Calculations on As on the S site (site 4 of 6) in ZrSn3S6Se2 in P3m1, trigonal (1 of 18 replaced) with r2SCAN+D3(BJ) yield a lattice constant a of 3.722 Å, a lattice constant c of 23.82 Å, a mean distance from the doped site to its 3 nearest neighbours of 2.658 Å and a change in volume per atom of 0.114 %. With DFT (PBEsol), we obtain for an InGa4PAs4(11-20) slab in R3m, rhombohedral (8.1 Å thick film) a calculated band gap of 1.00 eV. Calculations on MoBiF6 in R-3, rhombohedral with WC yield an electron effective mass of 0.93 electron masses. Calculations on a neutral S vacancy in CdHgSSe in Pmn21 (32-atom cell, from the pure elements) with r2SCAN+D3(BJ)-ATM (remark: doubtful: it includes the strain energy of another functional's geometry) yield a formation energy of 1.91 eV. With DFT (PBEsol), we obtain for a neutral Co monovacancy (site 2 of 4) in TiNb3Co8 in P3m1, trigonal (36 atoms/cell) a density of states within about 0.4 eV of the Fermi level of 1.461 states/eV per atom, a spin polarisation near the Fermi level of -10.11 %, a net spin moment of the cell of 9.74 μB and a largest spin moment on one atom of 0.871 μB. Calculations on a Hf2ZrC2N(11-20) slab in P-3m1, trigonal (9.8 Å thick film) with GAM (remark: doubtful: it includes the strain energy of another functional's geometry) yield a surface energy of 3.08 J/m². Calculations on a FeIrPt6(100) slab in I4/mmm, tetragonal (9.6 Å thick film) with DFT-LDA yield a density of states within about 0.2 eV of the Fermi level of 1.158 states/eV per atom, a spin polarisation near the Fermi level of 12.19 % and a largest spin moment on one atom of 3.289 μB. With PBEsol+D3(BJ), we obtain for an ultrathin sheet of ε-InSe in P-6m2, hexagonal (3-layer) a hole mass (harmonic mean over directions) of 2.188 m_e. Calculations on SnGe5Se3TeS2 in Cm, monoclinic with r2SCAN meta-GGA (remark: doubtful: it includes the strain energy of another functional's geometry) yield a formation energy of -0.15 eV per atom. Calculations on P substituting for S (site 1 of 2) in Cd5S3Se2 in Cm (1 in 9) with MACE-MPA-0 (machine-learned potential) yield a substitution energy of 1.33 eV. Calculations on a neutral O monovacancy (next to 1 Hf and 2 Ti) in HfWTi2O8 in C222, orthorhombic (36-site supercell, all Δμ = 0 relative to the elemental phases) with DFT (PBEsol) (remark: doubtful) yield a formation energy of 5.90 eV. Calculations on a Pt2NiCu3(001) slab in I41/amd, tetragonal (11.0 Å thick film) with r2SCAN+rVV10 yield a work function of 5.35 eV. Calculations on B on the Si site (4-fold site) in Ge2SiN4 in R3m, rhombohedral (1 of 4 replaced) with SevenNet-0 (machine-learned potential) yield a substitution energy of 3.23 eV. Calculations on a La2WMoC3(010) slab in Cm, monoclinic (8.5 Å thick film) with DFT (PBEsol) yield a surface energy of 1.80 J/m². With PBEsol+D3, we obtain for Mg2Ge2PSb3 in C2 a volume of 28.4 Å³ per atom. With SevenNet-l3i5 (machine-learned potential), we obtain for Al5GaP2As4 in C2, monoclinic a volume of 17.9 Å³ per atom. Calculations on La2NiTiO6 in P21/c with DFT (PBEsol) (remark: without LO-TO splitting) yield a highest zone-center phonon of 686 cm⁻¹. Calculations on a neutral Sc-on-Ga antisite in Sc10Ga3Sb3 in P-62m (32-atom cell) with r2SCAN meta-GGA yield a mean outward shift of the defect site's first shell of neighbours of 0.048 Å and a largest shift of a host atom of 0.371 Å. With r2SCAN meta-GGA, we obtain for the (10-10) surface of La3RhAg2In3 in P-62m (19.5 Å film) a work function of 2.68 eV. Calculations on Ir3Si in I4/mcm, tetragonal with DFT (PBEsol) yield a density of states within about 0.4 eV of the Fermi level of 0.584 states/eV per atom. With DFT (PBEsol), we obtain for As on the Se site (site 2 of 3) in a sheet of Mo2SSe3 (1 of 18 replaced) (remark: doubtful) a work function of 5.67 eV. Calculations on a Rh5NiIn6(001) slab in P2/m, monoclinic (13.7 Å thick film) with optB88-vdW yield a calculated band gap of 0.00 eV. With HSEsol, we obtain for a (11-20)-cut slab of Sr2AsI (thickness ≈ 9 Å, indices referred to the ordered cell, P substituted for the outermost As) an electron affinity of 1.97 eV. Calculations on Ni on the Pt site in MgPt2Zn2Ga2 in R-3m, rhombohedral (1 of 8 replaced) with r2SCAN+rVV10 yield a density of states within about 0.4 eV of the Fermi level of 0.252 states/eV per atom. With HSE06 hybrid DFT, we obtain for In4GaAlSb6 in P3m1, trigonal a formation energy of -0.22 eV per atom. Calculations on HfZr2 in P6/mmm, hexagonal with r2SCAN meta-GGA yield a lattice constant a of 5.008 Å, a lattice constant c of 3.127 Å, a density of 8.823 g/cm³, a mean distance to the nearest neighbour of 2.970 Å and a shortest distance between two atoms of 2.892 Å. Calculations on Nb2Ir2In in P4/mbm, tetragonal with DFT (PBEsol) yield an elastic constant C33 of 392.0 GPa, an elastic constant C44 of 92.01 GPa, a Poisson's ratio (Hill average) of 0.350, a longitudinal speed of sound in a polycrystal of 4.865 km/s, a transverse speed of sound in a polycrystal of 2.338 km/s and an elastic Debye temperature of 303.5 K. Calculations on a neutral Si antisite on the Ta site (9-fold site) in Ta2Si in Pnma, orthorhombic (24-atom simulation cell, Si-rich chemical potentials) with DFT (PBEsol) yield a formation energy of 1.43 eV. With HSE06 hybrid DFT, we obtain for Se on the O site (site 2 of 2) in AuPO4 in C2/c, monoclinic (with 6.25% selenium) (remark: doubtful) a calculated widest gap near the Fermi level of 2.345 eV. With DFT (PBEsol), we obtain for an IrF4(010) slab in Fdd2, orthorhombic (11.9 Å thick film) an ionization energy of 7.28 eV. Calculations on Zn substituting for Ag (site 3 of 6) in Ag2Cu in P3m1 (1 in 24) with r2SCAN meta-GGA yield a density of states within about 0.4 eV of the Fermi level of 0.261 states/eV per atom. Calculations on Hf6ZrTiN2 in Fm-3m with SevenNet-0 (machine-learned potential) yield a shear modulus (Hill average) of 44.99 GPa, a Young's modulus (Hill average) of 124.8 GPa, a highest zone-centre vibration of the computed cell of 466.5 cm⁻¹, an energy of mixing from Hf3ZrN and Hf3TiN in the Pm-3m structure of -0.059 meV/atom, a Poisson's ratio (Hill average) of 0.387 and a longitudinal speed of sound in a polycrystal of 4.699 km/s.